DFT results

Within r²SCAN, a two-dimensional crystal of Ge2S5SbSc is found to have a lattice constant a of 3.818 Å, a mean distance to the nearest neighbour of 2.635 Å and a height between the outermost atoms of 12.42 Å.